Simulation summary

SrSb2O4 in R-3m / r2SCAN+D3(BJ) (remark: doubtful: the cell is unstable against strain in DFT) / elastic constant C11 104.2 GPa / elastic constant C12 104.3 GPa / elastic constant C13 16.41 GPa / elastic constant C33 48.58 GPa / elastic constant C44 -6.27 GPa
Ge4P5N3 in R3 / PET-OMat-S (machine-learned potential) / elastic constant C11 115.7 GPa / elastic constant C12 42.73 GPa / elastic constant C13 39.91 GPa / elastic constant C33 117.3 GPa / elastic constant C44 11.90 GPa